Calculated properties

Calculations on KInSe2 (space group C2/c) with r2SCAN0 yield a heat of formation of -1.2 eV per atom.